Computed values

DFT-r2SCAN predicts that Hf2TiPd4P4 (Pm) has a second-order elastic constant C46 of -0.5 GPa.
r2SCAN+U gives MnAsO4·H2O (C2/c) a second-order elastic constant C46 of 0.9 GPa.
DFT-r2SCAN gives PtLa₂Si₃ (P6/mmm, no. 191) a second-order elastic constant C11 of 225 GPa, a second-order elastic constant C12 of 67.1 GPa, a second-order elastic constant C13 of 52.1 GPa, a second-order elastic constant C33 of 151 GPa and a second-order elastic constant C44 of 57.8 GPa.
DFT-r2SCAN gives Al₂Zn₂Ag₃ (P1̄, no. 2) a second-order elastic constant C44 of 52.3 GPa, a second-order elastic constant C55 of 32.7 GPa, a second-order elastic constant C66 of 26.0 GPa, a second-order elastic constant C14 of -0.6 GPa, a second-order elastic constant C15 of -0.2 GPa and a second-order elastic constant C16 of -0.1 GPa.
DFT-r2SCAN predicts that CdLiPO₄ (Pna2₁, no. 33) has a second-order elastic constant C44 of 28.8 GPa, a second-order elastic constant C55 of 35.5 GPa and a second-order elastic constant C66 of 38.0 GPa.
r2SCAN+U predicts that V₂HfSr₃O₉ (C2, no. 5) has a second-order elastic constant C46 of 7.7 GPa.
r2SCAN+rVV10 gives V₂CaF₁₂ (P1̄, no. 2) a second-order elastic constant C24 of 1.5 GPa, a second-order elastic constant C25 of 2.1 GPa, a second-order elastic constant C26 of 2.1 GPa, a second-order elastic constant C34 of 1.2 GPa, a second-order elastic constant C35 of -4.5 GPa and a second-order elastic constant C36 of 4.1 GPa.
r2SCAN+rVV10 gives C6H12Cl6N8O2P6 (P-1) a second-order elastic constant C45 of 2.7 GPa, a second-order elastic constant C46 of 1.9 GPa and a second-order elastic constant C56 of 3.5 GPa.